Formula & Space group & Functional & Remark & Excess enthalpy over a mechanical mixture of Pm$\bar{3}$n Nb$_3$Pt and Pm$\bar{3}$n Zr$_3$Pt [meV/atom] \\
\hline
ZrNb$_2$Pt & Ama2, No. 40 & DFT (LDA) & doubtful: it includes the strain energy of another functional's geometry & -9.002 \\